The initial uptake of tetrakis(dimethylamido)molybdenum with no inhibitor on bare Mo(110) versus amorphous SiO2 with 4.1 OH per nm² (precursor at 10 Pa) was studied in transition-state theory on r2SCAN+rVV10 (no better than guessing on published processes) (remark: this method missed its lab check on sticking probabilities; first steps on ideal surfaces, not a film's selectivity; one patch of a glass that a learned potential made; the slab has a lower form; this approach missed its lab check on selectivity; uptake on Mo(110) may be too high; uptake on SiO2 may be too high), where its log10 of the ratio of the uptake rate on Mo(110) to that on SiO2 at 150 °C equals 0.0, its log10 of the ratio of the uptake rate on Mo(110) to that on SiO2 at 250 °C equals 0.0 and its log10 of the ratio of the uptake rate on Mo(110) to that on SiO2 at 350 °C equals 0.0.